Computed values

At the r²SCAN-L level, Ta$_2$NbRh (P4/mmm) shows a DOS near E$_F$ (about ±0.2 eV) of 0.755 states/eV per atom and an average v$_F$ of 3.910 10⁵ m/s. At the HSE06 level, In$_2$Te (C2/m) (biaxially strained by -1.5% in the (001) plane) shows a DOS near E$_F$ (about ±0.2 eV) of 0.263 states/eV per atom. According to HSE06, MgSn$_2$Sb$_2$ (Cmc2$_1$) has a DOS near E$_F$ (about ±0.2 eV) of 0.161 states/eV per atom. At the r²SCAN+rVV10 level, NbSiAs (P4/nmm) (under biaxial strain of -3% in the (110) plane, other dimensions fixed) shows a DOS near E$_F$ (about ±0.2 eV) of 0.167 states/eV per atom, a strain energy E$_s$ of 43.87 meV atom⁻¹ and an average in-plane stress (tensile positive) of -15.47 GPa. At the rMS-RPBEl level, PbSi3 (P-6m2) shows a DOS near E$_F$ (about ±0.2 eV) of 0.166 states/eV per atom. At the r2SCAN level, Mo$_2$ZnC (P$\bar{6}$m2) shows a DOS near E$_F$ (about ±0.2 eV) of 0.376 states/eV per atom, an average v$_F$ of 3.180 10⁵ m/s, a free-carrier plasma energy averaged over all directions of 3.369 eV, an ω$_p$ (basal plane) of 3.744 eV, a free-carrier plasma energy in the c direction of 2.453 eV and a directionally averaged resistivity–mean free path product of 18.61 10⁻¹⁶ Ω m². According to PBEsol, Fe2O5 (C2/m) (on the lattice of Ru2O5) has a DOS near E$_F$ (about ±0.2 eV) of 0.521 states/eV per atom, a degree of spin polarisation around E$_F$ of 5.02 % and a maximum spin magnetic moment on a single atom of 2.112 Bohr magnetons. At the MS0 level, Ga$_2$Al$_2$BSb$_5$ (R3m) shows a DOS near E$_F$ (about ±0.2 eV) of 0.029 states/eV per atom.